the gas-phase reaction Ga(OEt)3 + H2O → Ga(OH)(OEt)2 + EtOH; PBE0-D3(BJ); magnitude of the transition state's imaginary frequency 985 cm-1; O-H distance in the transition state (breaking bond) 1.202 Å; Ga-O distance in the transition state (breaking bond) 1.935 Å; O-H distance in the transition state (forming bond) 1.238 Å; Ga-O distance in the transition state (forming bond) 1.963 Å
the gas-phase reaction Sn(NMe2)4 + H2O → Sn(NMe2)3(OH) + HNMe2; PBE0-D3(BJ); magnitude of the transition state's imaginary frequency 926 cm-1; O-H distance in the transition state (breaking bond) 1.194 Å; Sn-N distance in the transition state (breaking bond) 2.164 Å; N-H distance in the transition state (forming bond) 1.295 Å; Sn-O distance in the transition state (forming bond) 2.364 Å
gas-phase reaction Al(vinyl)3 → AlH(vinyl)2 + C2H2; PBE0-D3(BJ); magnitude of the transition state's imaginary frequency 629 cm-1; C-H distance in the transition state (breaking bond) 1.865 Å; Al-C distance in the transition state (breaking bond) 2.139 Å; Al-H distance in the transition state (forming bond) 1.645 Å
gas-phase reaction WO2HF → WO2 + HF; PBE0-D3(BJ); magnitude of the transition state's imaginary frequency 442 cm-1; W-H distance in the transition state (breaking bond) 2.094 Å; W-F distance in the transition state (breaking bond) 2.134 Å; F-H distance in the transition state (forming bond) 1.030 Å
gas-phase reaction SnH3Et → SnH4 + C2H4; PBE0-D3(BJ); magnitude of the transition state's imaginary frequency 1102 cm-1; C-H distance in the transition state (breaking bond) 1.762 Å; Sn-C distance in the transition state (breaking bond) 2.471 Å; Sn-H distance in the transition state (forming bond) 1.925 Å
gas-phase reaction Si2Cl6 + H2O → SiCl3(OH) + SiHCl3; PBE0-D3(BJ); magnitude of the transition state's imaginary frequency 727 cm-1; O-H distance in the transition state (breaking bond) 1.077 Å; Si-Si distance in the transition state (breaking bond) 2.912 Å; Si-H distance in the transition state (forming bond) 2.004 Å; Si-O distance in the transition state (forming bond) 1.774 Å
gas-phase reaction InEt2(hmds) + H2O → InEt(hmds)(OH) + C2H6, hmds: bis(trimethylsilyl)amido; PBE0-D3(BJ); magnitude of the transition state's imaginary frequency 1338 cm-1; O-H distance in the transition state (breaking bond) 1.213 Å; In-C distance in the transition state (breaking bond) 2.430 Å; C-H distance in the transition state (forming bond) 1.444 Å; In-O distance in the transition state (forming bond) 2.222 Å
gas-phase reaction BCl3 + HF → BFCl2 + HCl; PBE0-D3(BJ); magnitude of the transition state's imaginary frequency 892 cm-1; F-H distance in the transition state (breaking bond) 1.156 Å; B-Cl distance in the transition state (breaking bond) 2.020 Å; Cl-H distance in the transition state (forming bond) 1.557 Å; B-F distance in the transition state (forming bond) 1.538 Å
the gas-phase reaction SiMe3(NEt2) + NH3 → SiMe2(NH2)(NEt2) + CH4; PBE0-D3(BJ); magnitude of the transition state's imaginary frequency 764 cm-1; N-H distance in the transition state (breaking bond) 1.113 Å; Si-C distance in the transition state (breaking bond) 2.478 Å; C-H distance in the transition state (forming bond) 1.638 Å; Si-N distance in the transition state (forming bond) 1.917 Å
gas-phase reaction Ga(tBu)3 → GaH(tBu)2 + Me2C=CH2; PBE0-D3(BJ); magnitude of the transition state's imaginary frequency 793 cm-1; C-H distance in the transition state (breaking bond) 1.683 Å; Ga-C distance in the transition state (breaking bond) 2.215 Å; Ga-H distance in the transition state (forming bond) 1.673 Å
the gas-phase reaction Cu(hfac)2 → Cu(hfac)(CF3) + CF3C(O)CHCO, hfac: hexafluoroacetylacetonate; PBE0-D3(BJ) (remark: a bond opens before this saddle, over an unknown barrier); magnitude of the transition state's imaginary frequency 194 cm-1; C-C distance in the transition state (breaking bond) 2.154 Å; Cu-O distance in the transition state (breaking bond) 1.907 Å; Cu-C distance in the transition state (forming bond) 2.251 Å
the gas-phase reaction Sb(OMe)3 → SbH(OMe)2 + HCHO; PBE0-D3(BJ); magnitude of the transition state's imaginary frequency 493 cm-1; C-H distance in the transition state (breaking bond) 1.470 Å; Sb-O distance in the transition state (breaking bond) 2.433 Å; Sb-H distance in the transition state (forming bond) 1.883 Å
gas-phase reaction Si(NCO)4 + NH3 → Si(NCO)3(NH2) + HNCO; PBE0-D3(BJ); magnitude of the transition state's imaginary frequency 206 cm-1; N-H distance in the transition state (breaking bond) 1.076 Å; Si-N distance in the transition state (breaking bond) 2.456 Å; N-H distance in the transition state (forming bond) 1.604 Å; Si-N distance in the transition state (forming bond) 1.840 Å
the gas-phase reaction SbH2(NHtBu) → SbH2(NH2) + Me2C=CH2; PBE0-D3(BJ); magnitude of the transition state's imaginary frequency 1195 cm-1; C-H distance in the transition state (breaking bond) 1.688 Å; N-C distance in the transition state (breaking bond) 1.577 Å; N-H distance in the transition state (forming bond) 1.143 Å
the gas-phase reaction Ru(EtCp)Me(CO)2 + SiH4 → Ru(EtCp)H(CO)2 + SiH3Me; PBE0-D3(BJ); magnitude of the transition state's imaginary frequency 177 cm-1; Si-H distance in the transition state (breaking bond) 2.190 Å; Ru-C distance in the transition state (breaking bond) 2.414 Å; Ru-H distance in the transition state (forming bond) 1.643 Å; C-Si distance in the transition state (forming bond) 1.982 Å
gas-phase reaction SiI2(CH3)2 → SiI2CH2 + CH4; PBE0-D3(BJ); magnitude of the transition state's imaginary frequency 928 cm-1; C-H distance in the transition state (breaking bond) 1.766 Å; Si-C distance in the transition state (breaking bond) 2.166 Å; C-H distance in the transition state (forming bond) 1.268 Å